First-principles data

## Zn2Cd5Te7 [Imm2]
r2SCAN results
isotropic aggregate VS: 1.705 km s⁻¹
ΘD (elastic): 177.0 K

## Ti4Al3 [I4/mmm]
HSE06 results
remark: doubtful: it includes the strain energy of another functional's geometry
E_f: -0.21 eV/atom

## SrMg5N2Sb2 [I4/mmm]
r2SCAN results
E_f: -0.76 eV/atom

## Fr2TlInCl6 [Fm-3m]
r2SCAN results
E_f: -1.76 eV/atom